When C2H10CdCl4N2 (P21/c) is calculated with HSE06, the calculated VBM–CBM gap is 4.7 eV.